First-principles data

| Crystal | Symmetry | Case | Functional | Remark | Result |
|---|---|---|---|---|---|
| SrYAlGa3 | R3m | - | hybrid DFT (HSE06) | - | density of states N(E) averaged over approximately EF ± 0.4 eV 0.404 states/eV per atom; shear modulus (VRH average) 42.29 GPa; Young's modulus (Voigt–Reuss–Hill average) 103.3 GPa; maximum phonon frequency at Γ (simulation cell) 276.8 1/cm; ΔH_mix relative to SrYAl4 (F-43m) and SrYGa4 (F-43m) -9.304 meV atom⁻¹; VRH Poisson's ratio 0.222 |
| ordered CsBa0.5Sr0.5F3 | Fm-3m | - | hybrid DFT (HSE06) | - | theoretical band gap 7.7 eV |
| Ta4V2C3 | P3m1 | on the lattice of Ta4Nb2C3 | DFT (r2SCAN) | - | ⟨dNN⟩ 2.166 Å; mean distance between the vanadium site and the 3 closest atoms 2.109 Å |
| HfPt5Al4 | P4/mmm | - | HISS | - | density of states N(E) averaged over approximately EF ± 0.2 eV 0.285 states/eV per atom |
| MgHfF6 | C2/m | - | AK13 | doubtful | harmonic mean of the directional hole effective masses 4.108 m₀ |
| Li2AlBS4 | I-4 | - | MACE-MPA-0+D3(BJ) (machine-learned potential) | - | bulk elastic modulus 65 GPa |
| ordered CsK0.5Rb0.5Se | P-4m2 | - | MACE-MPA-0 (machine-learned potential) | - | lowest Γ-point phonon frequency excluding acoustic modes (imaginary reported as negative) 43.88 1/cm |
| ordered ZnGa0.5Al0.5 | C2/m | at 8 GPa | HISS | without LO-TO splitting | ω_max(Γ) 299 1/cm |
| SnPb2O4 | P1 | +4.5% equibiaxial strain in (001) | hybrid DFT (HSE06) | - | theoretical band gap 2.6 eV |
| GaIBr | C2/m | - | TM | - | harmonic mean of the directional hole effective masses 0.778 m₀ |
| CSi2 | I-4m2 | - | DFT (r2SCAN) | without LO-TO splitting | ω_max(Γ) 732 1/cm |
| B2 IrAl | - | uniaxial [001] strain of -0.75% | revTPSS | - | theoretical band gap 0.0 eV |
| Fe2Co | P-3m1 | - | hybrid DFT (HSE06) | - | mean atomic volume 12 Å3/atom |
| LaO2 | P-1 | - | DFT (r2SCAN) | - | density of states N(E) averaged over approximately EF ± 0.2 eV 0.774 states/eV per atom |
| TiNb2N | P4/nmm | - | r2SCAN+SOC | - | ΔHf -0.9 eV/atom |
| ordered PbHf0.5Ti0.5O3 | Imm2 | - | hybrid DFT (HSE06) | - | transverse acoustic velocity vT in polycrystalline form 2.504 km/s; θD from elastic constants 344.6 K |